First-principles data

| compound | symmetry | system | measured | method | remark | calculated band gap [eV] |
|---|---|---|---|---|---|---|
| V5Mo | P4/mmm | - | - | HSE06 | - | 0.00 |
| CaLa2Te3 | P-3m1 | +3.6% shear strain between [0001] and [1-100] | - | HSE03 | - | 0.00 |
| NaYSeTe | I212121 | -1.6% biaxial strain in the (001) plane | - | HSEsol | - | 3.15 |
| CdHgO2 | R-3m | - | - | DD-RSH-CAM | - | 2.87 |
| BaSrF2 | R-3m | -1.5% biaxial strain in the (0001) plane | - | r2SCAN-L | - | 0.00 |
| SnGe | R-3m | -1% biaxial strain in the (0001) plane | - | HSE06 | - | 0.00 |
| BaZnO2 | Cmcm | at 8 GPa | - | HSE06 | - | 4.17 |
| W2InSi3 | P4mm | - | - | mBEEF | - | 0.00 |
| MnIn2 | P4/mmm | - | - | WC | - | 0.00 |
| SrAg2SiS3Se | P1 | - | - | r2SCAN | - | 1.00 |
| MnAlSn | I4mm | - | - | HSE06 | - | 1.78 |
| iron diboride | Pnma | at 10 GPa | - | PBE0 | - | 1.85 |
| Fe2Ni3Au | P4/mmm | on the lattice of Fe2Ni3Cu | - | HSE06 | - | 0.00 |
| B7N4As3 | I-4m2 | - | - | r2SCAN | - | 0.32 |
| HfPtAgCu | I-4m2 | - | - | HSE06 | - | 0.00 |
| Pb5STe4 | R3m | - | - | r2SCAN0 | - | 1.73 |
| LuRuZn2 | I4/mmm | - | - | OFR2 | - | 0.00 |
| BaSrZnTeO6 | Cm | - | - | r2SCAN | - | 1.90 |
| Mo2STe3 | P-3m1 | -2% biaxial strain in the (0001) plane | - | PBEsol+DMFT | - | 0.00 |
| InGa3P2Sb2 | R3m | +4.5% shear strain between [11-20] and [1-100] | - | rev-vdW-DF2 | - | 0.00 |
| TaAl5 | Amm2 | - | - | SCAN | - | 0.00 |
| CaIn2Sn2 | P-3m1 | - | - | HSE06 | - | 0.00 |
| LuNaSSe | R-3m | - | - | PBEsol | - | 2.30 |
| Mn5Ir | C2/m | - | - | PBEsol+DMFT | not the ground state | 0.00 |
| 15R-zinc sulfide | - | +0.8% biaxial strain in the (0001) plane | unstrained ZnS (sphalerite, F-43m): band gap = 3.6 eV (at Γ) | r2SCANh | - | 3.40 |
| ScPdIn | Cmcm | - | - | HSE06 | - | 0.00 |
| TaPd2 | Immm | -0.75% uniaxial strain along [001] | - | r2SCAN+SOC | - | 0.00 |
| Mg5SSeTe3 | R3m | - | - | HSE06 | - | 2.53 |
| SrBi2ZrO6 | R3 | at 8 GPa | - | HSE12s | - | 4.21 |
| In3AlAs4 | P3m1 | -0.75% biaxial strain in the (0001) plane | - | HSE06 | - | 0.84 |
| BaSrSbF | P4/nmm | on the lattice of BaSrBiF | - | EV93 | - | 1.11 |
| Ta2AlC MAX phase | - | -3% biaxial strain in the (11-20) plane, other dimensions held | unstrained Ta2AlC (211 MAX phase, P63/mmc): band gap = 0 eV (a metal, no gap) | HSE06 | - | 0.00 |